crystal	space group	case	functional	result
Hg0.067Ge0.933Te	R3m, #160	random solid solution	r2SCAN+rVV10	volume per atom 27.2 Å³ per atom
CdMgO2	R3m, #160	F substitutional on O, 3a site at x = 0, y = 0, z = 0.89, growth conditions giving the lowest defect formation energy	r2SCAN with HSE06 band edges	formation energy for EF in the middle of the band gap -0.67 eV